Computed values

V_O + 2 H near the a-HfO₂/a-SiO₂ interface, 2.7 Å into the amorphous HfO2 from interface 1 by HISS (remark: one site in one model; a metastable level in HSE06; the glass itself may hold the carrier; the same calculation in HSE06 missed its lab check) → Fermi level above the amorphous HfO₂ VBM at which charge states 0 and -1 have equal formation energy 5.79 eV
O-vacancy defect near the interface of an amorphous HfO₂ film on amorphous Al₂O₃, 0.1 Å into the amorphous Al2O3 from interface 1, at a site bonded to 1 Al + 2 Hf by DFT-HSE06 (remark: one site in one model; a metastable level; the glass itself may hold the carrier; this method missed its lab check) → Fermi level above the amorphous HfO₂ VBM at which charge states 0 and -1 have equal formation energy 4.88 eV, depth of the (0/-1) defect level below the conduction band edge of amorphous HfO₂ 0.67 eV, Fermi level above the amorphous Al₂O₃ VBM at which charge states 0 and -1 have equal formation energy 5.03 eV, depth of the (0/-1) defect level below the conduction band edge of amorphous Al₂O₃ 0.40 eV